Simulation summary

At the r²SCAN level, Sr3TiRuO7 [I4mm] (remark: has imaginary modes) shows a frequency of the most unstable phonon mode of -146 cm⁻¹. At the r2SCAN+rVV10 level, KSbI4 [C2/m] (remark: has imaginary modes) shows a frequency of the most unstable phonon mode of -8 cm⁻¹, an upper limit of the phonon spectrum of 165 cm⁻¹ and a zone-center wavenumber νLO of the highest longitudinal mode of 165 cm⁻¹. At the r²SCAN level, KNbO3 [P4mm] (remark: has imaginary modes) shows a frequency of the most unstable phonon mode of -123 cm⁻¹, an upper limit of the phonon spectrum of 901 cm⁻¹ and a zone-center wavenumber νLO of the highest longitudinal mode of 839 cm⁻¹. According to r²SCAN, Ba2(HF)3(AsF6)(BF4)2F [P63/mmc] (remark: has imaginary modes) has a frequency of the most unstable phonon mode of -47 cm⁻¹ and an upper limit of the phonon spectrum of 2941 cm⁻¹. At the r²SCAN level, Cs2MnRhH6 [P-3m1] (remark: has imaginary modes) shows a frequency of the most unstable phonon mode of -13 cm⁻¹. According to r²SCAN, ordered Ba0.5Sr0.5ZrO3 [Cmmm] (remark: has imaginary modes) has a frequency of the most unstable phonon mode of -107 cm⁻¹ and an upper limit of the phonon spectrum of 807 cm⁻¹. At the r²SCAN level, SrV2TeO8 [C2/m] (remark: has imaginary modes) shows a frequency of the most unstable phonon mode of -201 cm⁻¹, an upper limit of the phonon spectrum of 981 cm⁻¹ and a zone-center wavenumber νLO of the highest longitudinal mode of 981 cm⁻¹. At the r²SCAN level, Ca4Mg3H14 [P-62m] (remark: has imaginary modes) shows a frequency of the most unstable phonon mode of -83 cm⁻¹, an upper limit of the phonon spectrum of 1547 cm⁻¹ and a zone-center wavenumber νLO of the highest longitudinal mode of 1540 cm⁻¹. According to r²SCAN, CaBi2F8 [C2/m] (remark: has imaginary modes) has a frequency of the most unstable phonon mode of -121 cm⁻¹, an upper limit of the phonon spectrum of 477 cm⁻¹ and a zone-center wavenumber νLO of the highest longitudinal mode of 460 cm⁻¹. At the r2SCAN+U level, inverse spinel Co2TiO4 [Imma] (remark: has imaginary modes) shows a frequency of the most unstable phonon mode of -116 cm⁻¹, an upper limit of the phonon spectrum of 693 cm⁻¹ and a zone-center wavenumber νLO of the highest longitudinal mode of 693 cm⁻¹. According to r²SCAN, ordered Sr0.5Ca0.5SO4 [P-3m1] (remark: has imaginary modes) has a frequency of the most unstable phonon mode of -52 cm⁻¹, an upper limit of the phonon spectrum of 1226 cm⁻¹ and a zone-center wavenumber νLO of the highest longitudinal mode of 1226 cm⁻¹. At the r²SCAN level, Wadsley–Roth Nb9VO25 (remark: has imaginary modes) shows a frequency of the most unstable phonon mode of -137 cm⁻¹, an upper limit of the phonon spectrum of 1024 cm⁻¹ and a zone-center wavenumber νLO of the highest longitudinal mode of 1004 cm⁻¹. At the r²SCAN level, Y5Ir3 [P63/mcm] (remark: has imaginary modes) shows a frequency of the most unstable phonon mode of -21 cm⁻¹ and an upper limit of the phonon spectrum of 234 cm⁻¹. At the r²SCAN level, BeP2O6 [C2221] (remark: has imaginary modes) shows a frequency of the most unstable phonon mode of -27 cm⁻¹, an upper limit of the phonon spectrum of 1419 cm⁻¹ and a zone-center wavenumber νLO of the highest longitudinal mode of 1419 cm⁻¹. At the r²SCAN level, ordered Rb0.5Na0.5Li3SiO4 [C2/m] (remark: has imaginary modes) shows a frequency of the most unstable phonon mode of -32 cm⁻¹, an upper limit of the phonon spectrum of 1005 cm⁻¹ and a zone-center wavenumber νLO of the highest longitudinal mode of 1005 cm⁻¹. According to r²SCAN, CaAuSb [P63/mmc] (remark: has imaginary modes) has a frequency of the most unstable phonon mode of -39 cm⁻¹. According to r2SCAN+U, MnInTeO6 [Pc] (remark: has imaginary modes) has a frequency of the most unstable phonon mode of -27 cm⁻¹, an upper limit of the phonon spectrum of 771 cm⁻¹ and a zone-center wavenumber νLO of the highest longitudinal mode of 771 cm⁻¹. At the r²SCAN level, Li10N3Br [P-6m2] (remark: has imaginary modes) shows a frequency of the most unstable phonon mode of -18 cm⁻¹, an upper limit of the phonon spectrum of 749 cm⁻¹ and a zone-center wavenumber νLO of the highest longitudinal mode of 749 cm⁻¹. At the r2SCAN+U level, NiPdPt2O6 [Cmmm] (remark: has imaginary modes) shows a frequency of the most unstable phonon mode of -72 cm⁻¹, an upper limit of the phonon spectrum of 766 cm⁻¹ and a zone-center wavenumber νLO of the highest longitudinal mode of 745 cm⁻¹. At the r²SCAN level, NaPdZr2F11 [C2/m] (remark: has imaginary modes) shows a frequency of the most unstable phonon mode of -46 cm⁻¹, an upper limit of the phonon spectrum of 663 cm⁻¹ and a zone-center wavenumber νLO of the highest longitudinal mode of 663 cm⁻¹. According to r²SCAN, NbRh [P4/mmm] (remark: has imaginary modes) has a frequency of the most unstable phonon mode of -45 cm⁻¹ and an upper limit of the phonon spectrum of 254 cm⁻¹. According to r²SCAN, SrAgInF6 [P42nm] (remark: has imaginary modes) has a frequency of the most unstable phonon mode of -17 cm⁻¹ and an upper limit of the phonon spectrum of 515 cm⁻¹. At the r2SCAN+rVV10 level, InCr3VTe8 [R3m] (remark: has imaginary modes) shows a frequency of the most unstable phonon mode of -41 cm⁻¹. At the r2SCAN+rVV10 level, AsPS3 [Ima2] (remark: has imaginary modes) shows a frequency of the most unstable phonon mode of -37 cm⁻¹, an upper limit of the phonon spectrum of 688 cm⁻¹ and a zone-center wavenumber νLO of the highest longitudinal mode of 688 cm⁻¹.